Calculated properties

formula  symmetry  theory  result
ScTeBr  Pmmn, no. 59  r2SCAN with spin–orbit coupling  valence spin splitting 0.00 meV; valence spin splitting coefficient α 0.00 eV Å; conduction spin splitting 0.00 meV; conduction spin splitting coefficient α 0.00 eV Å
ordered Rb₀.₅K₀.₅SnSb  P3m1, no. 156  HSE06 hybrid DFT  calculated band gap 0.72 eV
RbPuSiSe₄  P1̄, no. 2  r2SCAN+rVV10  magnetisation 0.29 T
La₂NiAuN  P4/mmm, no. 123  r2SCAN meta-GGA  interband ε2 (0.5 eV) 39; interband ε2 (0.75 eV) 23; interband ε2 (1 eV) 20; interband ε2 (1.25 eV) 17; interband ε2 (1.5 eV) 13; interband ε2 (2 eV) 15
Nd₅Bi₃  P6₃/mcm, no. 193  r2SCAN+rVV10  plasma frequency 2.68 eV; rms Fermi velocity 3.25 ×10⁵ m/s; resistivity times mean free path 24.6 ×10⁻¹⁶ Ω m²; lowest plasma frequency 2.02 eV; highest plasma frequency 3.67 eV; resistivity times mean free path along best axis 13.8 ×10⁻¹⁶ Ω m²
HfTiSi2  Pmc21  r2SCAN meta-GGA  field gradient Vzz (Hf) -3.68 ×10²¹ V/m²; field gradient's asymmetry (Hf) 0.96; quadrupole coupling size (Hf) 300 MHz; highest NQR line (Hf) 57.9 MHz; field gradient Vzz (Ti) -0.77 ×10²¹ V/m²; field gradient's asymmetry (Ti) 0.15
FePtSb4  P2/m  r2SCAN meta-GGA  elastic constant (C44) 48.9 GPa; elastic constant (C55) 90.9 GPa; elastic constant (C66) 77.9 GPa; elastic constant (C15) -3.0 GPa; elastic constant (C25) -10.1 GPa; elastic constant (C35) 4.2 GPa
CaAlNbO5  C2/c  r2SCAN with spin–orbit coupling  valence spin splitting 0.00 meV; valence spin splitting coefficient α 0.00 eV Å; conduction spin splitting 0.00 meV; conduction spin splitting coefficient α 0.00 eV Å
FePtAu₂  P4mm, no. 99  r2SCAN meta-GGA  colour CIELAB (L*) 83; colour CIELAB (a*) -1; colour CIELAB (b*) 6; colour CIELAB (C*) 6
U2PtAl3  P63/mmc  r2SCAN meta-GGA  magnetic moment 0.72 μB per atom
ScFe₈Al₃  P3m1, no. 156  r2SCAN meta-GGA  resistivity times mean free path along worst axis 36.5 ×10⁻¹⁶ Ω m²
Cs₂Mo₃O₉(SeO₃)  P6₃, no. 173  r2SCAN meta-GGA  hole mass (in the ab plane) 42 m_e; hole mass (along c) 19 m_e
Eu₂GeSe₄  P2₁/m, no. 11  r2SCAN+rVV10  mean Bader charge (Eu) 1.49 e; mean Bader charge (Ge) 0.98 e; mean Bader charge (Se) -0.99 e
La3Cu3Ga8  Immm  r2SCAN meta-GGA  electrons per atom (filled shells, La 5d) 2.3; band centre from the Fermi level (filled shells, La 5d) -2.77 eV; electrons per atom (filled shells, La 4f) 0.2; band centre from the Fermi level (filled shells, La 4f) -1.91 eV; electrons per atom (filled shells, Cu 3d) 9.7; band centre from the Fermi level (filled shells, Cu 3d) -3.27 eV
C₃₂H₂₀N₄  P1̄, no. 2  HSE06 hybrid DFT  calculated least direct gap 2.47 eV; calculated band gap with spin-orbit coupling 2.30 eV
Ag₂BiScSe₄  P2/m, no. 10  r2SCAN meta-GGA  electron effective mass 0.21 electron masses